r²SCAN gives YSc₂MgZn₄ (R-3m) an electric field gradient V_zz at Y of -3.84 ×10²¹ V/m², an EFG asymmetry (Y) of 0.00, an electric field gradient V_zz at Sc of 0.21 ×10²¹ V/m², an EFG asymmetry (Sc) of 0.00, a magnitude of the Sc quadrupole coupling constant of 1.11 MHz and a highest NQR transition frequency for Sc of 0.238 MHz.

r²SCAN gives Sc₃CuZn₂ (Cmmm) a Re(ε) at 633 nm of 1.1 and an optical dielectric constant (imaginary part, 633 nm) of 13.

r²SCAN gives TiVCo (Amm2) a mean Bader effective charge Q_B of Ti of 1.23 e, a mean Bader effective charge Q_B of V of 0.03 e and a mean Bader effective charge Q_B of Co of -1.26 e.

r²SCAN predicts that K2BaOsO4 (I-4m2) has a net magnetic moment μ of 0.25 Bohr magnetons per atom.

r²SCAN+U gives Cu₃ZnF₇ (R3m) a magnitude of the Zn quadrupole coupling constant of 22.4 MHz and a highest NQR transition frequency for Zn of 6.72 MHz.

r²SCAN predicts that Ra₂Mg(BO₃)₂ (R-3m) has an in-plane (ab) electron effective mass of 0.49 m_0 and an electron effective mass along [001] of 0.27 m_0.

r²SCAN gives Ba₂Pt₆GaSn (C2/m) a magnitude of the Ga quadrupole coupling constant of 45.1 MHz, a highest NQR transition frequency for Ga of 22.6 MHz, an electric field gradient V_zz at Sn of -18.2 ×10²¹ V/m² and an EFG asymmetry (Sn) of 0.04.

r²SCAN gives NaAc(SO₄)₂ (P-1) a ΔE(VB1–VB2) of 0.01 eV.

r²SCAN predicts that La₂Mg₄IrAg (Amm2) has a lanthanum 5d density of states at the Fermi energy per eV per lanthanum atom of 0.95, a lanthanum 4f density of states at the Fermi energy per eV per lanthanum atom of 0.10, an iridium 5d density of states at the Fermi energy per eV per iridium atom of 0.32 and a silver 4d density of states at the Fermi energy per eV per silver atom of 0.028.

r²SCAN+rVV10 gives VTe₅ (Cmcm) a V 3d electron count per atom (filled states) of 3.9, a barycentre of the filled part of the V 3d band referenced to the Fermi energy of -2.02 eV, a Te 5s electron count per atom (filled states) of 1.9, a barycentre of the filled part of the Te 5s band referenced to the Fermi energy of -11.72 eV, a Te 5p electron count per atom (filled states) of 4.1 and a barycentre of the filled part of the Te 5p band referenced to the Fermi energy of -3.43 eV.

r²SCAN predicts that Sr₂CaWO₆ (P2₁/c) has a W 5d electron count per atom (filled states) of 3.0, a centre of gravity of the occupied W 5d states with respect to the top of the valence band of -3.76 eV, an O 2p electron count per atom (filled states) of 5.1 and a centre of gravity of the occupied O 2p states with respect to the top of the valence band of -1.67 eV.

r²SCAN+rVV10 gives C₁₄H₂₆CdN₂O₁₄S₂ (P-1) a N 2p electron count per atom (filled states) of 3.4, a centre of gravity of the occupied N 2p states with respect to the top of the valence band of -3.91 eV, a H 1s electron count per atom (filled states) of 0.5, a centre of gravity of the occupied H 1s states with respect to the top of the valence band of -6.53 eV, a Cd 4d electron count per atom (filled states) of 10 and a centre of gravity of the occupied Cd 4d states with respect to the top of the valence band of -6.24 eV.